Computed values

According to scalar-relativistic LDA, a neutral K atom interacting with a neutral Tc atom in vacuum (lowest potential curve found, separated-atom asymptote set to zero) (remark: not checked against measurements) has an E_int at R = 0.6 Å of 834.4 eV, an E_int at R = 0.7 Å of 504.4 eV, an E_int at R = 0.8 Å of 303.0 eV, an E_int at R = 0.9 Å of 182.8 eV, an E_int at R = 1 Å of 114.5 eV and an E_int at R = 1.1 Å of 72.90 eV. At the scalar-relativistic PBE0 level, a neutral Li atom interacting with a neutral Xe atom in vacuum (lowest potential curve found, separated-atom asymptote set to zero) (remark: not checked against measurements) shows an E_int at R = 0.1 Å of 10756.1 eV, an E_int at R = 0.125 Å of 7445.0 eV, an E_int at R = 0.15 Å of 5448.9 eV, an E_int at R = 0.2 Å of 3234.8 eV, an E_int at R = 0.25 Å of 2054.7 eV and an E_int at R = 0.3 Å of 1365.9 eV. At the scalar-relativistic ωB97M-V level, a neutral Ga atom interacting with a neutral Re atom in vacuum (lowest potential curve found, separated-atom asymptote set to zero) (remark: not checked against measurements; lacks spin-orbit coupling, which matters here) shows an E_int at R = 1.6 Å of 11.69 eV, an E_int at R = 1.8 Å of 3.965 eV, an E_int at R = 2 Å of 0.854 eV and an E_int at R = 2.2 Å of -0.305 eV. At the scalar-relativistic LDA level, a neutral Pd atom interacting with a neutral Ba atom in vacuum (lowest potential curve found, separated-atom asymptote set to zero) (remark: not checked against measurements) shows an E_int at R = 0.8 Å of 687.9 eV, an E_int at R = 0.9 Å of 431.0 eV, an E_int at R = 1 Å of 266.5 eV, an E_int at R = 1.1 Å of 164.3 eV, an E_int at R = 1.2 Å of 101.5 eV and an E_int at R = 1.3 Å of 62.60 eV. At the scalar-relativistic ωB97M-V level, a neutral Na atom interacting with a neutral Cu atom in vacuum (lowest potential curve found, separated-atom asymptote set to zero) (remark: not checked against measurements) shows an E_int at R = 1.6 Å of 2.555 eV, an E_int at R = 1.8 Å of 0.330 eV, an E_int at R = 2 Å of -0.792 eV and an E_int at R = 2.2 Å of -1.341 eV. At the scalar-relativistic MP2 level, a neutral Ti atom interacting with a neutral Os atom in vacuum (lowest potential curve found, separated-atom asymptote set to zero) (remark: not checked against measurements) shows an E_int at R = 0.4 Å of 4277.0 eV, an E_int at R = 0.45 Å of 2989.8 eV, an E_int at R = 0.5 Å of 2146.1 eV, an E_int at R = 0.6 Å of 1174.2 eV, an E_int at R = 0.7 Å of 660.0 eV and an E_int at R = 0.8 Å of 372.2 eV. According to scalar-relativistic Hartree-Fock, an isolated pair of neutral V and Zn atoms (lowest electronic state found, relative to the separate atoms) (remark: not checked against measurements) has an E_int at R = 0.25 Å of 7527.7 eV, an E_int at R = 0.3 Å of 4864.6 eV, an E_int at R = 0.35 Å of 3322.7 eV, an E_int at R = 0.4 Å of 2371.2 eV, an E_int at R = 0.45 Å of 1662.9 eV and an E_int at R = 0.5 Å of 1167.9 eV. At the scalar-relativistic PBE0 level, a neutral N atom interacting with a neutral Zr atom in vacuum (lowest potential curve found, separated-atom asymptote set to zero) (remark: not checked against measurements) shows an E_int at R = 0.45 Å of 802.7 eV, an E_int at R = 0.5 Å of 596.5 eV, an E_int at R = 0.6 Å of 344.8 eV, an E_int at R = 0.7 Å of 200.6 eV, an E_int at R = 0.8 Å of 115.1 eV and an E_int at R = 0.9 Å of 64.18 eV. According to scalar-relativistic PBE0, a neutral Br atom interacting with a neutral Pt atom in vacuum (lowest potential curve found, separated-atom asymptote set to zero) (remark: not checked against measurements; lacks spin-orbit coupling, which matters here) has an E_int at R = 1.1 Å of 135.9 eV, an E_int at R = 1.2 Å of 84.11 eV, an E_int at R = 1.3 Å of 51.81 eV, an E_int at R = 1.4 Å of 31.33 eV, an E_int at R = 1.5 Å of 18.21 eV and an E_int at R = 1.6 Å of 9.783 eV. According to scalar-relativistic Hartree-Fock, a neutral Ne atom interacting with a neutral Xe atom in vacuum (lowest potential curve found, separated-atom asymptote set to zero) (remark: the same calculation in r2SCAN missed its lab check on noble gases' repulsion below 80 eV) has an E_int at R = 0.5 Å of 1056.0 eV, an E_int at R = 0.6 Å of 618.3 eV, an E_int at R = 0.7 Å of 388.2 eV, an E_int at R = 0.8 Å of 246.0 eV, an E_int at R = 0.9 Å of 153.9 eV and an E_int at R = 1 Å of 97.65 eV. At the scalar-relativistic LDA level, a neutral Xe atom interacting with a neutral La atom in vacuum (lowest potential curve found, separated-atom asymptote set to zero) (remark: not checked against measurements) shows an E_int at R = 0.8 Å of 793.8 eV, an E_int at R = 0.9 Å of 511.8 eV, an E_int at R = 1 Å of 339.4 eV, an E_int at R = 1.1 Å of 234.1 eV, an E_int at R = 1.2 Å of 165.9 eV and an E_int at R = 1.3 Å of 119.3 eV. At the scalar-relativistic LDA level, a neutral F atom interacting with a neutral Te atom in vacuum (lowest potential curve found, separated-atom asymptote set to zero) (remark: not checked against measurements) shows an E_int at R = 0.2 Å of 8532.1 eV, an E_int at R = 0.25 Å of 5249.7 eV, an E_int at R = 0.3 Å of 3457.0 eV, an E_int at R = 0.35 Å of 2406.6 eV, an E_int at R = 0.4 Å of 1726.7 eV and an E_int at R = 0.45 Å of 1251.4 eV.